{"compound": "Mg3CdTe4", "space_group": "P-43m", "system": "Hf on Mg's site, an ordered alloy", "method": "DD-RSH-CAM", "distance from the Hf atom to its nearest neighbour, Te (charge -1) [Å]": 2.81, "displacement of the Hf atom from the lattice site (charge -1) [Å]": 0.40}